Relaxed structures from a DFT study of these cases:
- an O vacancy with added Cl near the interface of orthorhombic HfO2(100) on amorphous SiO2
- an O vacancy near the interface of orthorhombic HfO2(100) on amorphous SiO2

They can include metastable forms and reference structures, such as a clean host or a free molecule. Learned potentials proposed many of the starting structures, and made any amorphous part.

A periodic cell (ClHf50O173Si37, net moment 1 μB), relaxed in r2SCAN:
261
Lattice="11.2608 0 0 0.0512 11.2991 0 0 0 25.829" pbc="T T T"
O 11.145 10.246 0.019
O 6.689 1.095 0.135
O 2.861 6.029 0.172
O 4.924 7.651 0.218
O 9.255 1.931 0.31
O 0.324 6.782 0.324
O 7.223 8.862 0.265
O 4.836 4.154 0.421
O 2.43 10.93 0.385
Hf 2.389 1.859 0.944
Hf 1.073 4.971 0.945
Hf 9.058 4.137 0.95
Hf 3.529 9.304 1.077
Hf 11.234 8.6 1.178
Hf 6.788 10.706 1.249
Hf 4.604 5.885 1.295
Hf 10.413 0.631 1.432
Hf 5.861 2.807 1.354
Hf 8.182 7.399 1.397
O 8.74 10.722 1.74
O 4.207 1.609 1.783
O 10.851 3.703 1.837
O 6.543 6.195 1.867
O 1.835 8.436 1.883
O 0.936 1.109 2.448
O 7.657 3.337 2.418
O 2.003 3.413 2.428
O 5.302 10.071 2.397
O 9.876 7.921 2.543
O 8.848 5.604 2.564
O 4.135 7.896 2.641
O 6.45 1.034 2.715
O 3.205 5.585 2.671
O 10.984 10.208 2.661
O 0.707 6.121 2.944
O 5.274 4.006 3.034
O 7.461 8.638 2.991
O 3.004 10.686 3.027
O 9.753 1.63 3.118
Hf 4.581 0.531 3.599
Hf 0.248 2.859 3.609
Hf 7.017 5.113 3.636
Hf 2.398 7.314 3.607
Hf 9.221 9.678 3.702
Hf 7.904 1.825 4.013
Hf 3.399 4.075 4.019
Hf 10.249 6.297 4.006
Hf 5.613 8.576 3.958
Hf 1.247 10.851 3.973
O 3.46 1.974 4.458
O 10.276 4.232 4.511
O 5.781 6.513 4.475
O 1.221 8.759 4.494
O 8.031 11.065 4.514
O 0.491 1.302 5.018
O 9.501 8.091 5.032
O 5.017 10.339 5.028
O 7.248 3.573 5.052
O 2.707 5.826 5.121
O 1.649 3.553 5.216
O 8.407 5.822 5.182
O 3.902 8.071 5.242
O 10.647 10.355 5.229
O 6.12 1.315 5.294
O 4.624 4.263 5.723
O 0.134 6.515 5.729
O 6.878 8.811 5.683
O 2.427 11.054 5.725
O 9.102 2.031 5.759
Hf 0.049 8.612 6.247
Hf 2.28 1.811 6.268
Hf 9.046 4.094 6.277
Hf 4.523 6.341 6.266
Hf 6.79 10.876 6.266
Hf 10.316 0.642 6.585
Hf 5.817 2.889 6.649
Hf 8.034 7.403 6.568
Hf 3.62 9.657 6.613
Hf 1.331 5.133 6.663
O 6.355 6.197 7.107
O 1.895 8.525 7.121
O 8.621 10.799 7.123
O 4.091 1.75 7.189
O 10.874 3.959 7.159
O 0.817 1.152 7.591
O 9.796 7.955 7.6
O 7.595 3.43 7.704
O 3.135 5.645 7.695
O 5.377 10.228 7.686
O 8.707 5.676 7.791
O 11.012 10.17 7.76
O 6.479 1.169 7.918
O 1.965 3.393 7.926
O 4.243 7.962 7.856
O 0.746 6.272 8.339
O 7.427 8.522 8.318
O 9.729 1.711 8.423
O 5.219 3.938 8.427
O 3.055 10.811 8.359
Hf 9.154 9.69 8.783
Hf 4.712 0.661 8.941
Hf 0.161 2.88 8.926
Hf 6.9 5.21 8.898
Hf 2.476 7.418 8.858
Hf 1.217 10.809 9.122
Hf 10.118 6.427 9.17
Hf 7.885 1.914 9.302
Hf 3.397 4.056 9.338
Hf 5.645 8.686 9.322
O 5.642 6.583 9.699
O 1.308 8.806 9.69
O 10.243 4.303 9.794
O 8.101 11.171 9.864
O 3.491 1.97 9.973
O 0.606 1.234 10.131
O 10.575 10.38 10.227
O 2.687 5.847 10.27
O 9.267 8.173 10.264
O 7.26 3.691 10.381
O 8.332 5.926 10.381
O 5.008 10.473 10.35
O 6.125 1.468 10.557
O 1.583 3.547 10.624
O 3.886 8.214 10.568
O 4.617 4.297 11.041
O 11.131 6.48 11.013
O 6.836 8.908 11.035
O 9.085 2.171 11.128
O 2.244 10.854 11.088
Hf 11.091 8.602 11.173
Hf 2.175 1.565 11.498
Hf 9.008 4.248 11.458
Hf 4.418 6.396 11.462
Hf 10.017 0.428 11.646
Hf 6.783 10.946 11.597
Hf 1.204 5.247 11.847
Hf 8.123 7.497 11.882
Hf 5.905 3.045 12.037
O 6.327 6.274 12.189
Hf 3.595 9.734 12.202
Cl 1.805 7.96 12.393
O 10.819 3.942 12.491
O 8.498 11.013 12.52
O 0.297 1.449 12.638
O 3.571 0.774 12.848
O 10.988 10.245 12.807
O 3.059 5.633 12.877
O 9.833 8.131 12.863
O 8.756 5.749 12.968
O 6.173 1.263 13.059
O 5.349 10.319 13.138
O 7.461 3.745 13.196
O 4.598 7.69 13.187
O 1.919 3.179 13.252
Si 0.287 2.851 13.421
O 4.528 3.259 13.545
Si 6.054 7.132 13.622
O 7.256 8.161 13.627
Si 4.918 0.506 13.763
O 0.835 5.694 13.83
Si 10.371 9.237 13.941
Si 7.805 5.081 14.129
O 2.815 9.789 14.086
Si 3.178 3.417 14.372
Si 2.321 5.995 14.363
O 6.446 5.885 14.635
O 0.389 8.723 14.777
O 11.006 2.685 14.884
Si 1.977 8.877 15.117
O 9.261 9.604 15.073
O 2.933 4.767 15.224
O 2.569 7.352 15.189
O 4.858 0.677 15.381
O 2.867 2.23 15.44
O 8.719 4.935 15.451
O 0.424 0.286 15.944
Si 11.051 1.741 16.197
Si 4.13 1.793 16.347
O 9.527 7.331 16.368
O 5.028 3.155 16.499
O 9.502 1.522 16.609
Si 9.255 8.927 16.562
O 1.91 9.514 16.625
Si 9.422 5.75 16.673
O 10.819 4.999 17.022
Si 0.658 10.428 17.094
O 7.48 3.082 17.236
O 0.574 2.603 17.32
O 10.515 9.617 17.344
O 7.837 9.144 17.383
Si 6.028 3.598 17.693
Si 8.661 2.174 17.823
O 3.716 1.357 17.856
Si 11.065 3.8 18.099
O 6.094 5.172 18.095
O 8.636 5.572 18.06
O 1.006 11.234 18.459
O 7.981 0.993 18.678
O 9.695 3.106 18.665
Si 7.11 8.912 18.847
O 5.566 2.775 19.005
Si 7.341 5.81 18.957
O 5.492 9.064 19.146
Si 4.279 1.852 19.317
O 0.682 4.314 19.325
O 7.326 7.378 19.257
O 1.289 6.894 19.668
O 10.036 0.01 19.919
Si 8.45 0.099 19.936
O 7.835 9.934 19.871
Si 0.37 10.931 19.915
O 4.762 0.556 20.124
O 0.531 9.351 20.096
O 3.305 2.658 20.354
O 7.472 5.063 20.377
Si 1.171 5.429 20.352
O 3.095 8.737 20.365
Si 1.565 8.226 20.556
Si 4.707 8.785 20.564
O 2.638 5.095 20.909
O 1.013 0.467 21.096
O 5.09 4.357 21.165
O 8.036 0.864 21.275
O 5.191 7.426 21.31
Si 3.581 3.902 21.4
O 0.185 5.517 21.64
Si 4.715 0.18 21.702
Si 6.592 4.619 21.654
O 5.087 9.908 21.675
O 1.121 7.916 22.089
O 7.243 3.26 22.215
O 3.282 0.44 22.343
Si 7.268 1.668 22.408
Si 1.709 0.678 22.524
O 5.776 1.064 22.54
O 6.498 5.766 22.8
Si 0.463 6.609 22.812
Si 5.458 7.014 22.86
O 3.404 3.672 23.002
O 1.412 2.156 23.116
O 4.076 6.681 23.621
O 1.239 10.906 23.638
O 10.358 6.776 23.655
O 6.161 8.213 23.722
O 8.109 1.429 23.774
O 1.608 6.181 23.854
Si 2.526 2.863 24.106
Si 2.815 6.951 24.639
O 3.314 1.747 24.948
O 2.639 8.482 25.131
Si 10.133 6.448 25.243
Si 5.852 8.685 25.22
Si 1.134 11.087 25.224
Si 7.892 1.943 25.262
O 1.873 3.593 25.464
O 10.622 4.795 25.497
O 7.394 3.441 25.613
O 5.177 10.11 25.602
O 0.575 1.256 25.748
O 8.584 5.905 25.79
O 9.629 7.996 25.825

A periodic cell (ClHf50O173Si37, charge -2, net moment 1 μB), relaxed in r2SCAN:
261
Lattice="11.2608 0 0 0.0512 11.2991 0 0 0 25.829" pbc="T T T"
O 9.638 7.973 0.041
O 11.156 10.227 0.026
O 2.875 5.994 0.138
O 6.722 1.012 0.173
O 4.931 7.588 0.207
O 9.279 1.904 0.267
O 0.354 6.787 0.309
O 7.243 8.805 0.259
O 4.835 4.106 0.375
O 2.446 10.909 0.386
Hf 9.082 4.102 0.899
Hf 2.381 1.858 0.959
Hf 1.088 4.987 0.988
Hf 3.542 9.283 1.08
Hf 11.215 8.586 1.202
Hf 4.597 5.813 1.293
Hf 6.817 10.598 1.316
Hf 10.426 0.647 1.441
Hf 5.868 2.78 1.35
Hf 8.166 7.326 1.477
O 8.787 10.762 1.736
O 4.2 1.606 1.781
O 10.892 3.629 1.784
O 6.538 6.15 1.811
O 1.839 8.421 1.862
O 7.642 3.318 2.402
O 2.013 3.4 2.434
O 5.222 10.073 2.381
O 0.95 1.107 2.454
O 8.968 5.48 2.466
O 3.124 5.579 2.621
O 4.133 7.867 2.641
O 9.863 7.942 2.587
O 6.44 1.007 2.73
O 10.999 10.216 2.666
O 0.666 6.126 2.932
O 7.405 8.877 2.884
O 5.238 4.068 2.965
O 2.982 10.685 3.04
O 9.756 1.638 3.122
Hf 4.566 0.529 3.596
Hf 0.237 2.872 3.61
Hf 7.07 5.178 3.6
Hf 2.373 7.314 3.596
Hf 9.226 9.718 3.697
Hf 7.891 1.851 4.008
Hf 3.399 4.087 4
Hf 10.174 6.321 4.002
Hf 5.608 8.573 3.954
Hf 1.242 10.864 3.985
O 3.454 1.991 4.44
O 10.274 4.224 4.51
O 5.757 6.523 4.474
O 1.213 8.766 4.487
O 8.05 11.098 4.531
O 0.488 1.32 5.025
O 7.243 3.593 5.044
O 9.468 8.129 5.048
O 5.024 10.343 5.018
O 2.703 5.838 5.099
O 1.647 3.571 5.21
O 8.434 5.806 5.221
O 3.892 8.085 5.237
O 10.655 10.371 5.236
O 6.117 1.328 5.277
O 4.612 4.274 5.708
O 0.118 6.535 5.709
O 6.88 8.814 5.659
O 2.431 11.071 5.725
O 9.098 2.035 5.761
Hf 4.522 6.349 6.25
Hf 0.04 8.621 6.247
Hf 2.282 1.835 6.264
Hf 9.045 4.086 6.285
Hf 6.796 10.894 6.253
Hf 10.32 0.653 6.595
Hf 5.821 2.907 6.624
Hf 1.314 5.154 6.646
Hf 8.03 7.414 6.572
Hf 3.618 9.665 6.605
O 4.103 1.748 7.135
O 6.348 6.208 7.104
O 1.889 8.522 7.107
O 8.629 10.798 7.116
O 10.868 3.983 7.167
O 0.829 1.168 7.6
O 9.798 7.959 7.606
O 7.589 3.439 7.701
O 3.119 5.666 7.684
O 5.382 10.232 7.664
O 8.689 5.688 7.814
O 11.023 10.187 7.774
O 6.484 1.181 7.882
O 1.95 3.421 7.901
O 4.239 7.977 7.861
O 0.734 6.291 8.333
O 7.427 8.534 8.311
O 3.056 10.79 8.343
O 9.729 1.725 8.418
O 5.208 3.958 8.403
Hf 9.157 9.701 8.783
Hf 4.713 0.663 8.913
Hf 0.169 2.889 8.943
Hf 6.885 5.216 8.903
Hf 2.466 7.445 8.851
Hf 10.11 6.423 9.176
Hf 1.236 10.857 9.152
Hf 7.874 1.915 9.29
Hf 3.381 4.078 9.311
Hf 5.645 8.706 9.323
O 5.649 6.613 9.703
O 1.313 8.835 9.701
O 3.435 1.968 9.797
O 10.237 4.309 9.81
O 8.06 11.162 9.82
O 0.604 1.267 10.155
O 10.571 10.401 10.238
O 2.67 5.892 10.269
O 9.264 8.175 10.264
O 5.028 10.483 10.337
O 7.245 3.681 10.36
O 8.325 5.921 10.402
O 6.102 1.464 10.518
O 1.601 3.588 10.614
O 3.89 8.243 10.583
O 4.605 4.377 10.998
O 11.141 6.503 11.009
O 6.844 8.914 11.045
O 9.089 2.161 11.113
O 2.316 10.887 11.076
Hf 11.09 8.614 11.164
Hf 2.319 1.625 11.529
Hf 8.964 4.227 11.475
Hf 4.407 6.432 11.462
Hf 6.798 10.964 11.582
Hf 10.094 0.472 11.654
Hf 1.206 5.262 11.831
Hf 8.117 7.498 11.885
Hf 5.757 3.028 11.99
O 6.32 6.298 12.193
Hf 3.59 9.764 12.244
Cl 1.798 7.992 12.412
O 10.825 3.937 12.479
O 8.533 11.04 12.474
O 0.368 1.453 12.664
O 11.004 10.258 12.83
O 3.046 5.655 12.89
O 9.83 8.143 12.864
O 3.545 0.674 12.965
O 6.16 1.255 13.047
O 8.747 5.743 12.981
O 7.439 3.729 13.188
O 4.592 7.69 13.224
O 5.384 10.294 13.156
O 1.95 3.212 13.274
Si 0.322 2.867 13.41
Si 6.054 7.133 13.633
O 7.263 8.153 13.65
O 4.584 3.347 13.665
Si 4.949 0.477 13.788
O 0.81 5.709 13.825
Si 10.364 9.248 13.937
Si 7.778 5.051 14.116
O 2.815 9.769 14.148
Si 3.192 3.446 14.405
Si 2.292 6 14.367
O 6.438 5.88 14.642
O 0.361 8.733 14.811
O 11.03 2.71 14.878
Si 1.952 8.867 15.149
O 9.244 9.609 15.069
O 2.527 7.341 15.23
O 2.884 4.783 15.26
O 4.902 0.677 15.414
O 2.883 2.238 15.462
O 8.695 4.926 15.456
O 0.42 0.291 15.943
Si 11.067 1.759 16.177
Si 4.148 1.791 16.353
O 9.515 7.33 16.379
O 5.03 3.159 16.539
Si 9.236 8.926 16.549
O 9.514 1.545 16.591
Si 9.406 5.743 16.661
O 1.872 9.504 16.667
O 10.808 5 17.019
Si 0.624 10.438 17.099
O 0.584 2.611 17.316
O 7.488 3.077 17.264
O 7.813 9.132 17.373
O 10.474 9.638 17.352
Si 6.036 3.588 17.722
Si 8.68 2.168 17.819
O 3.729 1.35 17.866
Si 11.07 3.803 18.092
O 6.095 5.162 18.125
O 8.638 5.564 18.064
O 0.95 11.269 18.46
O 8.022 0.964 18.659
O 9.711 3.096 18.672
Si 7.103 8.896 18.841
O 5.588 2.753 19.033
Si 7.351 5.799 18.97
O 5.488 9.043 19.142
Si 4.289 1.838 19.327
O 0.682 4.32 19.323
O 7.335 7.369 19.265
O 1.311 6.887 19.669
Si 8.443 0.083 19.941
O 7.825 9.92 19.864
Si 0.365 10.93 19.927
O 10.076 11.273 19.996
O 4.759 0.534 20.128
O 0.563 9.349 20.058
O 3.318 2.648 20.364
O 7.487 5.047 20.387
Si 1.173 5.426 20.36
O 3.108 8.721 20.383
Si 1.573 8.222 20.556
Si 4.72 8.768 20.573
O 2.636 5.075 20.916
O 1.016 0.46 21.104
O 5.094 4.356 21.172
O 7.983 0.861 21.254
O 5.218 7.411 21.305
Si 3.587 3.89 21.416
O 0.177 5.53 21.635
Si 4.709 0.162 21.709
Si 6.598 4.605 21.663
O 5.107 9.896 21.676
O 1.094 7.931 22.077
O 7.241 3.244 22.223
O 3.273 0.404 22.337
Si 7.248 1.651 22.421
Si 1.706 0.668 22.541
O 5.75 1.065 22.547
O 6.519 5.754 22.8
Si 0.458 6.618 22.818
Si 5.473 6.998 22.863
O 3.412 3.656 23.012
O 1.419 2.155 23.111
O 4.084 6.649 23.589
O 1.235 10.895 23.644
O 10.362 6.789 23.664
O 6.166 8.197 23.719
O 8.09 1.379 23.77
O 1.627 6.181 23.818
Si 2.528 2.853 24.127
Si 2.834 6.933 24.627
O 3.309 1.72 24.941
O 2.673 8.467 25.098
Si 5.869 8.634 25.237
Si 1.145 11.064 25.24
Si 7.885 1.875 25.276
Si 10.134 6.449 25.261
O 1.881 3.583 25.475
O 10.65 4.804 25.496
O 7.378 3.377 25.596
O 5.19 10.057 25.613
O 0.593 1.239 25.741
O 8.585 5.884 25.755

A periodic cell (ClHf50O173Si37, charge +2, net moment 1 μB), relaxed in r2SCAN:
261
Lattice="11.2608 0 0 0.0512 11.2991 0 0 0 25.829" pbc="T T T"
O 11.134 10.238 0.026
O 6.696 1.109 0.137
O 2.808 6.014 0.057
O 4.688 7.792 0.218
O 9.254 1.938 0.324
O 0.315 6.761 0.3
O 7.123 8.832 0.292
O 4.823 4.209 0.448
O 2.427 10.863 0.353
Hf 1.037 4.944 0.945
Hf 2.398 1.859 0.956
Hf 9.043 4.139 0.953
Hf 4.564 5.979 1.236
Hf 11.253 8.58 1.169
Hf 5.854 2.836 1.347
Hf 6.814 10.738 1.253
Hf 10.424 0.626 1.428
Hf 8.173 7.408 1.389
Hf 3.621 9.518 1.354
O 8.753 10.705 1.729
O 4.218 1.598 1.805
O 6.492 6.232 1.849
O 1.919 8.432 1.763
O 10.84 3.71 1.856
O 2 3.418 2.439
O 7.656 3.352 2.42
O 0.953 1.101 2.462
O 9.886 7.925 2.537
O 5.356 10.109 2.472
O 3.205 5.601 2.612
O 8.818 5.624 2.57
O 6.478 1.057 2.711
O 4.158 7.93 2.723
O 11.005 10.201 2.662
O 0.708 6.154 2.927
O 7.482 8.625 3.021
O 3.038 10.695 3.039
O 9.766 1.623 3.122
O 5.283 3.967 3.072
Hf 0.254 2.863 3.618
Hf 7.004 5.118 3.633
Hf 2.396 7.31 3.607
Hf 4.654 0.591 3.661
Hf 9.232 9.68 3.699
Hf 7.927 1.842 4.01
Hf 3.41 4.088 3.996
Hf 10.244 6.308 4.002
Hf 5.656 8.57 4.019
Hf 1.238 10.872 3.995
O 3.46 1.988 4.468
O 10.285 4.242 4.51
O 5.795 6.514 4.499
O 1.245 8.77 4.47
O 8.036 11.072 4.515
O 0.495 1.314 5.034
O 9.518 8.101 5.04
O 7.26 3.585 5.054
O 2.728 5.833 5.087
O 5.027 10.35 5.057
O 1.657 3.563 5.215
O 8.422 5.829 5.197
O 10.673 10.364 5.231
O 6.109 1.329 5.274
O 3.924 8.074 5.288
O 4.617 4.266 5.732
O 0.162 6.529 5.715
O 6.905 8.82 5.722
O 2.435 11.059 5.732
O 9.107 2.036 5.763
Hf 0.059 8.617 6.248
Hf 2.292 1.824 6.278
Hf 9.054 4.095 6.275
Hf 4.538 6.341 6.284
Hf 6.797 10.895 6.272
Hf 10.325 0.652 6.595
Hf 1.342 5.132 6.644
Hf 8.069 7.405 6.585
Hf 3.63 9.661 6.629
Hf 5.816 2.905 6.653
O 6.379 6.212 7.115
O 1.891 8.54 7.141
O 8.629 10.802 7.122
O 4.102 1.738 7.2
O 10.886 3.967 7.162
O 0.833 1.145 7.601
O 9.848 7.939 7.62
O 7.598 3.441 7.703
O 3.122 5.667 7.687
O 5.398 10.226 7.704
O 8.727 5.669 7.815
O 10.989 10.182 7.781
O 6.492 1.175 7.908
O 1.98 3.392 7.92
O 4.248 7.965 7.871
O 0.749 6.249 8.347
O 7.472 8.519 8.34
O 9.742 1.722 8.424
O 5.222 3.953 8.421
O 3.064 10.787 8.394
Hf 9.127 9.728 8.794
Hf 0.183 2.881 8.93
Hf 6.901 5.22 8.905
Hf 2.482 7.419 8.868
Hf 4.731 0.658 8.956
Hf 1.214 10.805 9.123
Hf 10.151 6.372 9.154
Hf 7.893 1.942 9.295
Hf 5.652 8.692 9.32
Hf 3.403 4.048 9.35
O 5.654 6.598 9.694
O 1.169 8.743 9.672
O 10.247 4.309 9.795
O 8.117 11.197 9.861
O 3.506 1.962 9.991
O 0.626 1.232 10.125
O 9.494 8.155 10.197
O 2.705 5.841 10.262
O 10.579 10.402 10.266
O 7.277 3.709 10.378
O 8.359 5.954 10.381
O 5.044 10.465 10.366
O 6.142 1.476 10.548
O 3.87 8.219 10.536
O 1.593 3.542 10.622
O 4.638 4.309 11.032
O 11.179 6.505 11.005
O 6.942 8.924 10.981
O 9.089 2.184 11.129
O 2.22 10.812 11.098
Hf 11.146 8.699 11.28
Hf 2.185 1.539 11.508
Hf 9.008 4.263 11.48
Hf 4.426 6.402 11.451
Hf 6.801 10.96 11.604
Hf 10.019 0.466 11.66
Hf 1.218 5.247 11.854
Hf 8.162 7.511 11.858
Hf 5.908 3.047 12.039
O 6.348 6.314 12.156
Hf 3.616 9.736 12.254
Cl 1.849 7.938 12.395
O 10.828 3.936 12.492
O 8.524 11.013 12.526
O 0.309 1.439 12.634
O 3.592 0.718 12.839
O 11.014 10.219 12.829
O 3.089 5.629 12.877
O 9.862 8.133 12.866
O 6.192 1.262 13.048
O 8.76 5.765 12.97
O 4.622 7.736 13.145
O 5.394 10.313 13.149
O 7.458 3.769 13.178
O 1.926 3.157 13.257
Si 0.292 2.842 13.43
O 4.521 3.222 13.524
Si 6.076 7.168 13.59
O 7.293 8.18 13.581
Si 4.949 0.501 13.775
O 0.862 5.681 13.827
Si 10.384 9.224 13.988
Si 7.796 5.1 14.13
O 2.822 9.772 14.11
Si 3.186 3.383 14.382
Si 2.349 5.969 14.37
O 6.438 5.921 14.605
O 0.41 8.683 14.782
O 10.986 2.624 14.872
Si 1.994 8.847 15.146
O 9.273 9.598 15.098
O 2.951 4.737 15.224
O 2.606 7.33 15.183
O 4.885 0.668 15.385
O 2.884 2.193 15.44
O 8.688 4.929 15.453
O 0.423 0.228 15.973
Si 11.04 1.685 16.196
O 9.517 7.313 16.347
Si 4.15 1.777 16.361
O 5.041 3.143 16.491
O 9.494 1.477 16.613
Si 9.255 8.903 16.589
O 1.922 9.47 16.65
Si 9.419 5.734 16.671
O 10.815 4.964 16.968
Si 0.667 10.378 17.131
O 7.491 3.07 17.235
O 0.582 2.56 17.289
O 7.839 9.137 17.391
O 10.529 9.561 17.372
Si 6.041 3.599 17.686
Si 8.666 2.155 17.826
O 3.736 1.35 17.869
Si 11.08 3.772 18.05
O 6.116 5.178 18.061
O 8.664 5.571 18.074
O 1.029 11.145 18.51
O 9.718 3.091 18.645
O 7.979 0.989 18.693
Si 7.349 5.808 18.947
Si 7.105 8.909 18.855
O 5.567 2.803 19.01
O 5.486 9.072 19.138
O 0.745 4.304 19.23
Si 4.294 1.864 19.327
O 7.319 7.374 19.256
O 1.315 6.897 19.652
Si 8.447 0.09 19.946
O 7.822 9.929 19.884
O 10.084 11.279 19.917
Si 0.362 10.895 19.963
O 4.789 0.577 20.143
Si 1.142 5.416 20.292
O 0.517 9.329 20.263
O 3.315 2.667 20.363
O 7.461 5.048 20.362
O 3.094 8.74 20.391
Si 1.584 8.19 20.599
Si 4.709 8.799 20.556
O 2.55 5.064 20.982
O 0.995 0.49 21.11
O 5.055 4.428 21.177
O 8.041 0.865 21.284
O 5.204 7.439 21.294
Si 3.565 3.906 21.414
O 0.032 5.507 21.485
Si 6.578 4.628 21.641
Si 4.722 0.184 21.713
O 5.086 9.911 21.679
O 1.21 7.758 22.138
O 7.195 3.259 22.212
O 3.283 0.44 22.35
Si 7.263 1.669 22.408
Si 1.71 0.674 22.526
O 5.784 1.041 22.577
Si 0.396 6.462 22.736
O 6.531 5.789 22.79
Si 5.455 6.999 22.827
O 3.438 3.632 23.022
O 1.414 2.141 23.154
O 4.05 6.549 23.512
O 10.352 6.728 23.642
O 1.246 10.887 23.639
O 1.527 5.796 23.698
O 8.123 1.456 23.773
O 6.023 8.214 23.767
Si 2.542 2.842 24.119
Si 2.711 6.645 24.396
O 2.28 8.216 24.76
O 3.332 1.736 24.981
Si 10.117 6.439 25.233
Si 1.122 11.075 25.22
Si 7.898 1.956 25.257
Si 5.735 8.734 25.251
O 1.887 3.568 25.495
O 10.602 4.776 25.503
O 7.385 3.451 25.622
O 5.139 10.188 25.685
O 0.588 1.242 25.766
O 8.573 5.907 25.796
O 9.625 7.998 25.82
